Calculated properties

## S₂TlZr [P6₃/mmc]
r2SCAN results
density: 6.18 g/cm³
energy above competing phases: 27 meV/atom
cohesive energy: 4.78 eV/atom
states at Fermi level: 0.52 per eV per atom

## BeSiTh [P6₃/mmc]
r2SCAN+rVV10 results
volume: 18.9 Å³ per atom